We ran optB88-vdW//r2SCAN+rVV10 on the reaction O-H* + HfCpCl3 → O-Hf(C5H5)Cl2* + HCl (HfCpCl3 = trichloro(cyclopentadienyl)hafnium) at a full inhibitor layer of acetic acid (bound by AcOH + OH* → C2H3O2* + H2O; 6.7 per nm²), less one molecule per cell, on amorphous HfO2 with 6.7 OH per nm² (1.19 nm² cell) (remark: not checked against measurements; a surface atom is drawn up, over an unknown barrier; from a constrained structure, not a true saddle; one patch of a glass that a learned potential made) and found that its transition-state energy relative to the separated reactants is 1.03 eV, its ΔE‡ (from the adsorbed state) is 2.25 eV and its TS energy on the inhibited surface relative to that on the uninhibited surface, each at its best site is 2.22 eV.
When the reaction O-H* + MoCl5 → O-MoCl4* + HCl at a full inhibitor layer of (dimethylamino)dimethyl(3,3,3-trifluoropropyl)silane (bound by SiMe2(C2H4CF3)(NMe2) + H* → SiC5H10F3* + C2H7N; 2.1 per nm²) on a-SiO2 slab with 4.1 surface OH per nm² (1.45 nm² cell, gas at 10 Pa) is calculated with transition-state theory on optB88-vdW//r2SCAN+rVV10 (remark: not checked against measurements; an unconfirmed saddle; one patch of a glass that a learned potential made; the slab has a lower form; with estimated vibrations), the log10 of net reaction events per site per second at 250 °C, disregarding competing reactions is -4.4, the log10 of net reaction events per site per second at 400 °C, disregarding competing reactions is -3.6 and the log10 of net reaction events per site per second at 550 °C, disregarding competing reactions is -3.0.
When the reaction Mo(CO)6 → Mo(CO)5* + CO* at a full inhibitor layer of pyridine (bound by pyridine → C5H4N* + ½ H2; 4.5 per nm²) on pristine (100) surface of TiN (1.78 nm² cell, gas at 10 Pa) is calculated with transition-state theory on rev-vdW-DF2//r2SCAN+rVV10 (remark: not checked against measurements; from a constrained structure, not a true saddle; its electronic state is in doubt; the inhibitors move aside, over an unknown barrier; with estimated vibrations), the kB T² d ln k/dT for the reaction from the adsorbed state at 250 °C is 4.46 eV and the log10 of the rate constant from the adsorbed state in s⁻¹ at 250 °C is -32.4.
When the reaction [C2F3O2]* + Ru(tmm)(CO)3 → [C2F3O2]Ru(tmm)(CO)2* + CO (Ru(tmm)(CO)3 = tricarbonyl(trimethylenemethane)ruthenium) at a full inhibitor layer of CF3COOH (bound by CF3COOH → C2O2F3* + ½ H2; 6.1 per nm²) on pristine Cu(111) (1.48 nm² cell, gas at 10 Pa) is calculated with transition-state theory on rev-vdW-DF2//r2SCAN+rVV10 (remark: not checked against measurements; a higher saddle may lie on the way; a spectator ligand has slipped on or left its metal; with estimated vibrations), the log10 of the rate constant from the adsorbed state in s⁻¹ at 250 °C is -14.2 and the log10 of the reaction probability per impingement at T = 250 °C is -30.3.
We ran transition-state theory on rev-vdW-DF2//r2SCAN+rVV10 on the reaction [C3H3N2]* + HfCl4 → Cl* + [C3H3N2]HfCl3* at a full inhibitor layer of imidazole (bound by imidazole → C3H3N2* + ½ H2; 4.4 per nm²) on bare Ru(0001) (1.57 nm² cell, gas at 10 Pa) (remark: not checked against measurements; from a constrained structure, not a true saddle; the product can fall back, so it assumes a further step that takes 1 s; the top may be a constrained point on the way into the layer; with estimated vibrations) and found that its log10 of net reaction events per site per second at 150 °C, disregarding competing reactions is -2.3, its log10 of net reaction events per site per second at 250 °C, disregarding competing reactions is -0.3 and its log10 of net reaction events per site per second at 350 °C, disregarding competing reactions is -2.1.
When the reaction [C4H9S]* + Hf(NMe2)4 → NMe2* + [C4H9S]Hf(NMe2)3 (Hf(NMe2)4 = tetrakis(dimethylamido)hafnium) at a full inhibitor layer of butanethiol (bound by BuSH → C4H9S* + ½ H2; 6.1 per nm²) on pristine W(110) (1.48 nm² cell, gas at 10 Pa) is calculated with transition-state theory on r2SCAN+rVV10 (remark: not checked against measurements; an inhibitor lifts off the surface, over an unknown barrier; from a constrained structure, not a true saddle; the final products' energy is unknown; with estimated vibrations), the log10 of net reaction events per site per second at 150 °C, disregarding competing reactions is -99.9, the log10 of net reaction events per site per second at 250 °C, disregarding competing reactions is -82.1 and the log10 of net reaction events per site per second at 350 °C, disregarding competing reactions is -70.0.